formula  space group  system  functional  result
WTiN  P3m1  +1.5% strain applied along the [0001] axis  revPBE  density of states within about 0.2 eV of the Fermi level 0.452 states/eV per atom; mean Fermi velocity 5.122 10⁵ m/s
Hf2TiMoSi4  Pmmm  at 8 GPa  DFT-PBE  density of states within about 0.2 eV of the Fermi level 0.623 states/eV per atom
Ga₃AlLi₄O₈  P1  (001)-plane biaxial strain: +1.2%  DFT (r2SCAN)  volume 10.7 Å³/atom
SnSi₂GeO₈  C2  +2.4% strain applied along the [010] axis  PET-OMat-S (machine-learned potential)  energy relative to the unstrained cell 0.900 meV/atom; uniaxial stress, positive in tension 0.767 GPa